Computed values

When a (010)-oriented surface of tri-α-PbO2-type ZnTa₂O₆ (terminated by 2 O over Ta, from the bulk band edges) is calculated with DFT-r2SCAN, the ionization energy is 8.33 eV. When the (010) surface of Sr4RhTaO8 (Cmmm) (ending in 2 O over 2 Sr, from the bulk band edges) is calculated with DFT-HSE06, the ionization energy is 3.82 eV. We ran DFT-HSE06 on a (010)-oriented surface of monoclinic Bi₄Ti₃O₁₂ (terminated by O over 3 O, from the bulk band edges) and found that its ionization energy is 7.13 eV. We ran DFT-HSE06 on a (001)-oriented surface of alpha-Ga₄GeO₈ (terminated by O over Ga, from the bulk band edges) and found that its ionization energy is 9.17 eV. When the (100) surface of Ba2HfSnO6 (Fm-3m) (ending in Ba2O2 over HfSnO4, from the bulk band edges) is calculated with DFT-HSE06, the ionization energy is 4.76 eV. We ran DFT-HSE06 on a (001)-oriented surface of Mo2 O6 W1 (P4₂/mnm) (terminated by Mo over 2 O, from the bulk band edges) and found that its ionization energy is 3.52 eV. We ran DFT-HSE06 on a (101)-oriented surface of Al1 Ba1 F1 O4 Sr2 (I4/mcm) (terminated by a half layer of O₂F over Sr, O, BaAl, O, Sr, O₂F and Sr, from the bulk band edges) and found that its ionization energy is 5.96 eV. When a (101̄1)-oriented surface of O3 W1 (R3̄c) (terminated by a half layer of O over O and W, from the bulk band edges) is calculated with DFT-r2SCAN, the ionization energy is 9.22 eV.